We ran scalar-relativistic r2SCAN on an isolated pair of neutral Ca and La atoms (lowest electronic state found) and found that its ε_HOMO(R = 1.2 Å) is -3.04 eV, its ε_HOMO(R = 1.3 Å) is -3.54 eV, its ε_HOMO(R = 1.4 Å) is -3.07 eV, its ε_HOMO(R = 1.5 Å) is -3.19 eV, its ε_HOMO(R = 1.6 Å) is -2.88 eV and its ε_HOMO(R = 1.8 Å) is -2.48 eV.
When an adsorbed rhodium cluster of 5 atoms on clean AlN(10-10) (most stable structure located, not reacted with the substrate) is calculated with r2SCAN+rVV10 (remark: this method missed its lab check; a larger cell may hold a lower, longer shape), the Eb/n relative to isolated adatoms (positive = attractive) is 0.92 eV, the adatom detachment energy (one atom, final state an isolated adatom) is 1.74 eV, the energy per atom relative to the bulk metal is 1.51 eV, the mean adsorption energy per atom relative to free atoms (positive = exothermic) is 4.28 eV and the E_frag (3 + 2 atoms, fragments adsorbed) is 1.65 eV.
We ran r2SCAN-D4//ωB97X-D3(BJ) on the Br⁻ + TaBr⁺ ion-pair channel of gas-phase TaBr2 under electron impact (remark: not checked against measurements; a ground state's spin is unsure) and found that its thermodynamic threshold energy at 0 K is 8.54 eV.
When one In atom on a freestanding ML h-BN membrane with a tetra-vacancy (B site and its three nearest-neighbour sites empty) is calculated with r2SCAN+rVV10 (remark: this method missed its lab check), the Eb at the lowest-energy site, relative to the free atom (positive = bound) is 1.19 eV, the saddle-point energy for permeation relative to the free atom is 1.50 eV, the energy of the In atom at its global minimum site, bulk In as reference is 1.45 eV, the formation energy of the pass-through transition state, referenced to bulk In is 4.15 eV, the lowest-energy-site energy with respect to an adatom on the pristine monolayer is -0.87 eV and the ETS for penetration vs. adatom on the pristine sheet is 1.82 eV.
When the gas-phase dissociative electron attachment e⁻ + InF(OH) → In(OH) + F⁻ is calculated with ωB97M-V//ωB97X-D3(BJ) (remark: not checked against measurements), the thermodynamic threshold energy at 0 K is -0.49 eV.
When thermal ALD of CoSi2 on Si-terminated CoSi2(111) from Co(EtCp)2, then SiH4, then H2 (doses: 10 Pa for 2 s then 100 Pa for 10 s then 100 Pa for 10 s, with 5 s purges) is calculated with a mean-field microkinetic model on rev-vdW-DF2 (worse than guessing on published processes) (remark: this model missed its lab check; growth from the precursor alone may be false; the model has no sink for the precursor's carbon, so any that stays limits growth; no growth of CoSi2, with solid SiC favoured; that may be false, as this functional puts deposition too far uphill), the net Co atom uptake per ALD cycle at 100 °C is 0.00 atoms/nm², the net Si atom uptake per ALD cycle at 100 °C is 0.00 atoms/nm², the net Co atom uptake per ALD cycle at 200 °C is 0.00 atoms/nm² and the net Si atom uptake per ALD cycle at 200 °C is 0.00 atoms/nm².
When the reaction SiF* → F* + Si* on Mo/Si-terminated tetragonal MoSi2(110) is calculated with r2SCAN+rVV10//rev-vdW-DF2 (remark: not checked against measurements), the reaction energy E_rxn, non-interacting separate adsorbates is 0.19 eV.
When the vacancy-fluorine pair (v_Si–F_O) in sinoite (Si2N2O) (charge -2, spin 1/2, about C1 symmetry, nucleus: N with 2 Si at 1.62 Å, 3.11 Å from the atom with the most spin) is calculated with r2SCAN on HSE06 geometries, the Voronoi spin population of the atom is 0.042 electrons.
When the second transition state in the aqueous cleavage of the Si-Si bond of SiH3-SiH3 (a cluster model of silicon) by HF (3 further explicit waters, etchant at 1 mol/L, associative path; at this point: Si-Si breaks and 2 H transfers) is calculated with B3LYP-D4/C-PCM, the distance between the central Si and the leaving Si is 3.097 angstrom and the abs(ν_imag) is 480 cm^-1.
When the wet-chemical step in which aqueous OH⁻ breaks the Si-F bond on post-halogen-etch silicon (modeled as the cluster Si(SiH3)3-F) (3 additional explicit water molecules, 1 M etchant, associative mechanism) is calculated with LC-ωPBE-D3(BJ)/SMD//B3LYP-D4 (remark: this method missed its lab check; the change with temperature is unreliable; rough, as its top isn't a saddle), the log10 of the Eyring rate constant per bond (s⁻¹) at 80 °C and 1 M etchant is 8.0.
We ran PBEsol on polar orthorhombic (Pca21) ZrO2 with Ca on 3.12% of the cation sites and compensating vacancies on 1.56% of the O sites ((001) film at 0% biaxial strain, one quasi-random Zr31CaO63 cell, single domain, axis 1 the long one and 3 along the polarization as counted from fluorite) (remark: not checked against measurements) and found that its second-order elastic constant C44 is 77 GPa, its second-order elastic constant C55 is 76 GPa and its second-order elastic constant C66 is 108 GPa.
When rutile TiO2 with 1 Ti replaced by Mg and 1 oxygen vacancy in a supercell of 8 formula units (lowest-energy config. found, (001) film, ε_biaxial = -2%, SG Cm) is calculated with r2SCAN+rVV10 (remark: not checked against measurements), the effective coordination number (ECN) of titanium is 5.5, the maximum titanium offset with respect to its site in the ideal structure is 0.39 angstrom and the maximum oxygen offset with respect to its site in the ideal structure is 0.20 angstrom.
When the electron-impact fragmentation of Mo(C2H4)(CO) gas into the anion Mo(C2H4)⁻ and the cation CO⁺ is calculated with PBE0-D3(BJ)//ωB97X-D3(BJ) (remark: not checked against measurements; a ground state's spin is unsure), the thermodynamic threshold energy at 0 K is 14.92 eV.
When CsCl-type NiAl(211) with a flat, clean surface (primitive surface cell) is calculated with LAK + Boltzmann transport (remark: the same calculation in r2SCAN missed its lab check on pure metals), the non-specularity 1 − p of electron scattering (0 if specular) is 0.830, the Δρ·d per surface, thick-film limit, averaged over current directions is 11.99 μΩ cm nm, the thickness-normalized surface resistivity contribution, Δρ·t per surface, thick film, [01-1] current direction is 9.49 μΩ cm nm, the thickness-normalized surface resistivity contribution, Δρ·t per surface, thick film, [1-1-1] current direction is 14.48 μΩ cm nm, the diffuse scattering fraction 1 - p before relaxation (0 for specular scattering) is 0.828 and the thickness-normalised excess resistivity Δρ·d for one surface of a thick film, 100% diffuse scattering is 14.45 μΩ cm nm.
We ran PBE0-D3(BJ)/SMD//B3LYP-D4 on the aqueous oxidation of the Si-Si bond of Si(OH)3-SiH3 (a cluster model of silicon) by H2O2 (6 further explicit waters, etchant at 1 mol/L, multistep oxidation) (remark: this method missed its lab check; the change with temperature is unreliable) and found that its log10 of the Eyring rate constant per bond (s⁻¹) at 80 °C and 1 M etchant is -0.8.
We ran HISS on interstitial O near the interface of amorphous HfO2 on amorphous In3GaZn2O8 (2.8 Å into the amorphous HfO2 from interface 1, bonded to 3 Hf + 1 O at charge +2, bonded to 3 Hf at charge -2) (remark: one site in one model; a metastable level in HSE06; the glass itself may hold the carrier; the defect moves or rebonds away from this site; a charge may be bound only by the small cell; the same calculation in HSE06 missed its lab check) and found that its defect level (+2/+1) above EV of a-In3GaZn2O8 is 0.27 eV.
We ran optB88-vdW//rev-vdW-DF2 on AlH2(acac) adsorbed on Mo(110) (acac: acetylacetonate) (remark: the same calculation in rev-vdW-DF2 missed its lab check; some starts fell apart, so it may be short-lived) and found that its surface binding energy of the adsorbate, Eb (negative if bound) is -3.39 eV and its formation energy relative to Al(s), CH4(g), H2O(g) and H2(g) is 0.50 eV.
When two H trapped at one O vacancy in amorphous In–Ga–Zn–O with an In:Ga:Zn cation ratio of 5:1:3 (site-averaged, EF at the CBM, relative to ½O2 and ½H2) is calculated with HISS (remark: a learned potential made the glass; not checked against measurements), the formation energy of the defect in the +2 charge state is 2.66 eV and the formation energy of the defect in the 0 charge state is 3.79 eV.
When La2Ni3 in Cmce (r2SCAN-optimized geometry with lattice parameters a < c < b) is calculated with LAK, the ballistic conductance per unit area across the (001) plane is 0.474 ×10¹⁵ S/m², the ballistic conductance per unit area across the (100) plane is 0.466 ×10¹⁵ S/m², the ballistic conductance per unit area across the (010) plane is 0.422 ×10¹⁵ S/m², the ballistic conductance per unit area across the (110) plane is 0.465 ×10¹⁵ S/m², the ballistic conductance per unit area across the (101) plane is 0.461 ×10¹⁵ S/m² and the ballistic conductance per unit area across the (011) plane is 0.452 ×10¹⁵ S/m².
We ran B2GP-PLYP-D3(BJ)//ωB97X-D3(BJ) on the gas-phase electron-impact dissociative ionization InCl2(NSi2H6) + e⁻ → NSi2H6⁺ (rearranged) + InCl2 + 2e⁻ (remark: not checked against measurements) and found that its thermodynamic threshold energy at 0 K is 9.03 eV.
When the reaction CH3O* → HCHO* + H* on Si-terminated NiSi2(111) is calculated with harmonic transition-state theory on rev-vdW-DF2 (remark: this method missed its lab check on barriers; the barrier may be too low, as DFT didn't follow the whole path), the decadic logarithm of the forward rate coefficient in s⁻¹ at 200 °C is -5.2, the decadic logarithm of the forward rate coefficient in s⁻¹ at 300 °C is -2.1, the decadic logarithm of the forward rate coefficient in s⁻¹ at 400 °C is 0.1 and the log10 of the site-normalized backward rate constant in s⁻¹ at unit coverages, 300 °C is 4.3.
We ran r2SCAN on an O atom (bonded to 1 In and 2 Ga at 1.91 to 2.15 Å) in amorphous In-Ga oxide (In:Ga = 1:1) (defect-free, quenched sample 2) (remark: such values missed their lab check; a learned potential made the glass) and found that its ¹⁷O C_Q is 5.86 MHz and its asymmetry parameter η of the electric field gradient tensor is 0.55.
When an N dangling bond (backed by three Ga) near the interface of Al2SiO5 on GaN(0001) (1.1 Å into the GaN from interface 2, the N face, (000-1), of GaN against Al2SiO5, total charge 0, reaction: N• + H2 → N-H + H) is calculated with RPBE (remark: one path at one site in one model; a doubtful saddle; no saddle lies above both ends; the released atom ends up bonded, not free; not checked against measurements), the reverse activation energy is 0.69 eV.
We ran ωB97M-V/SMD//B3LYP-D4 with no outer waters on aqueous [Co(SO4)2(H2O)4]²⁻ (octahedral, quartet, ligand bound by 2 sulfuryl O; ligand, in any protonation state: sulfate) and found that its lowest Wiberg bond order from Co to the ligand's sulfuryl O is 0.18, its highest Wiberg bond order from Co to the ligand's sulfuryl O is 0.20, its Co–Ow Wiberg bond index (min) is 0.15 and its Co–H₂O Wiberg bond order (highest value) is 0.16.